Computed values

When Cs2SnCl5I (#107) is calculated with PBEsol+D3, the hole effective mass m_h* harmonically averaged over directions is 0.984 m_0.
We ran r2SCAN+D4 on ordered Ga0.8Al0.2N (#82) (remark: doubtful: it includes the strain energy of another functional's geometry) and found that its E_f is -0.90 eV atom⁻¹.